formula & system & method & remark & result \\
\hline
bare monoclinic HfO2(001) & O atom (in HO2; bonded to H and O, and to Hf of the surface; donating an H bond to O) of reacted H2O2 (split into HO2 (on Hf) and H (on O)), coverage 0.95 per nm² & r2SCAN ΔSCF on r2SCAN+rVV10 geometries & not checked against measurements; the surface is metastable, as it has a lower form; other products may be lower & ΔE$_{IS}$(O 1s) relative to O bonded to H and O in gaseous H$_{2}$O$_{2}$ 1.19 eV \\
silanol-terminated SiO$_{2}$ (α-cristobalite, (101) face) with 4.9 single ≡Si–OH sites per nm² & O atom (in C9H24N3O3Zr; bonded to H and O) of the adsorbed product of the step O-Zr(NEtMe)3* + O3 → O-Zr(NEtMe)2(NMeCHMe-OOOH)* (earlier: Zr(NEtMe)4 binds at O-H and loses NEtMe as HNEtMe), coverage 0.61 per nm² & r2SCAN ΔSCF on r2SCAN+rVV10 geometries & its lab check passed, but had no case like this; the product may have lower forms & O 1s core-level shift excluding final-state screening, relative to the same line of the substrate 1.83 eV \\
hydroxylated (0001) surface of hexagonal La$_{2}$O$_{3}$ with 10.0 OH groups per nm² & O atom (in C6H17N2OZr; bonded to H and Zr, and to La of the surface; accepting an H bond from O) of the adsorbed product of the step O-Zr(NEtMe)3* + H2O → O-Zr(NEtMe)2(OH)* + HNEtMe (earlier: Zr(NEtMe)4 binds at O-H and loses NEtMe as HNEtMe), coverage 0.83 per nm² & r2SCAN ΔSCF on r2SCAN+rVV10 geometries & its lab check passed, but had no case like this; one of several forms of this termination; the surface is metastable, as it has a lower form; the substrate's O line converged slowly; the product may have lower forms & O 1s core-level shift excluding final-state screening, relative to the same line of the substrate 1.57 eV \\